First-principles data

At the DFT (r2SCAN) level, ZnGa2S4 (P-42m) shows a compression modulus of 58 GPa.

At the DFT (r2SCAN) level, Mn3Co4As (I4/mmm) shows a net magnetic moment μ of 1.8 μ_B/atom.